Computed values

[BEEF-vdW] Ru2Si (010) surface (space group Pnma), 4.0 Å film: DOS near E_F (about ±0.2 eV) = 0.853 states/eV per atom